Simulation summary

* Ge(001)-(2×1):Cl, reaction SiH2Cl2(g) + Cl* → H* + SiHCl3(g) (exchange with a surface group; the two bonds swap partners) at a surface Ge atom, periodic surface cell, 2.56 nm²: RPBE//r2SCAN+rVV10 (remark: not checked against measurements) activation energy with respect to the adsorbed reactant 1.89 eV, transition-state energy relative to the separated reactants 2.13 eV, ΔE‡_rev (adsorbed products) 1.61 eV, overall energy barrier including desorption (largest rise from any state to a later one) 2.13 eV
* α-cristobalite SiO$_{2}$(101) with a surface NH$_{2}$ density of 4.9 nm⁻², etch step (*O)SiF3 + Cl2(g) → *OCl + SiClF3(g) (Cl2 breaking the last Si-O back bond; once the site has reacted with 2 HF), supercell cross-section 1.63 nm²: r2SCAN+rVV10 (remark: this method missed its lab check on barriers; a lower path may exist; the surface is metastable, as it has a lower form) reaction barrier measured from the adsorbed initial state 3.19 eV, transition-state energy relative to the separated reactants 2.65 eV, ΔE‡_rev (adsorbed products → TS) 1.49 eV